First-principles data

La3AuAl3Si2 (P31m) by PBEsol → density of states within about 0.4 eV of the Fermi level 0.473 states/eV per atom
NiAs-type MgSe, Va_Mg×, simulation box of 36 atoms by LAK (remark: doubtful: the moment doesn't fit the electron count, so bands are partly filled on this k-mesh) → net spin moment of the cell 1.36 μB, largest spin moment on one atom 0.117 μB
Au2 Bi1 Sr2, (110)-oriented slab, ~14 Å thick, indexed on the ordered crystal's axes, outermost Sr replaced by Ca by HISS → density of states within about 0.2 eV of the Fermi level 0.222 states/eV per atom
F6 Fe1 Y1 (C2/m), 2D sheet, 2-layer by LDA → electron affinity 7.29 eV
Br1 Ca4 I1 N2(112̄0) surface (R3̄m), 9.3 Å slab by HSE06 → mean distance to the nearest neighbour 2.519 Å, distance between the film's outermost nuclei 8.960 Å, shortest distance between two atoms 2.214 Å
Bi2 Sb4 Se3 Te6 (Cm), 2D sheet, 1 layer thick by r²SCAN+D3(BJ) (remark: doubtful) → ionization potential 5.25 eV
Pt1 Se8 Sn2 Ti1 (P1), Va_Se× (site 3 of 8), 24-atom simulation cell, with respect to the elemental phases by PET-OMat-S (machine-learned potential) (remark: doubtful: it includes the strain energy of another functional's geometry) → formation energy 0.79 eV
Ge7 Mn2 Y3 (Cmmm) by HISS → density of states within about 0.4 eV of the Fermi level 0.361 states/eV per atom